Calculated properties

WC gives ScPdSn (P-62m) (+2% uniaxial strain along [0001], other dimensions held) a density of states within about 0.2 eV of the Fermi level of 0.367 states/eV per atom.